{"formula": "amorphous SiO2 with 4.1 OH per nm²", "case": "band of the symmetric Ru-C stretch of CH bonded to two C and Ru (mixed with the Ru-O stretch of OH bonded to Ru and Si; one mode per cell) at the reacting site before the step O-H* + O-Ru(C5H5)* → (O)2Ru* + CpH (earlier: RuCp2 binds at O-H and loses Cp as CpH), 1.5 nm² cell", "xc": "rev-vdW-DF2", "remark": "one small patch, and a learned potential made the glass", "mean length of the stretching bonds [Å]": 2.117}